Computed values

Task: estimate the LDA result for the (110) surface of Sn2OFBr (Cmme) (10.3 Å film) (remark: doubtful: it includes the strain energy of another functional's geometry).
Answer: surface energy 0.5 J/m2

Task: estimate the r²SCAN+D3(BJ)-ATM result for the (110) surface of Cu₂Ge₃O₈ (C2/m, No. 12) (9.7 Å film) (remark: not the ground state).
Answer: surface energy 1.3 J/m2

Task: estimate the HSEsol result for the (101) surface of Ir4Cu (I4/m) (12.8 Å film) (remark: doubtful: it includes the strain energy of another functional's geometry).
Answer: surface energy 3.3 J/m2

Task: estimate the sX-LDA result for the (110) surface of LaPt (Fm-3m) (16.8 Å film) (remark: doubtful: it includes the strain energy of another functional's geometry).
Answer: surface energy 1.1 J/m2

Task: estimate the PET-OMat-S (machine-learned potential) result for the (001) surface of NbTa₄ (I4/m, No. 87) (6.6 Å film).
Answer: surface energy 2.5 J/m2

Q: What does r²SCAN+SOC give for the (100) surface of LaPdGaAl2 (Imm2) (8.6 Å film)?
A: The surface energy is 1.3 J/m2.

Q: What does GAM give for the (100) surface of Sc₂S₂Se (Immm, No. 71) (3.7 Å film) (remark: doubtful: it includes the strain energy of another functional's geometry)?
A: The surface energy is 0.5 J/m2.

Q: What does PET-MAD-S 1.6 (machine-learned potential) give for the (110) surface of Sr2Ca (I4/mmm) (5.8 Å film)?
A: The surface energy is 0.4 J/m2.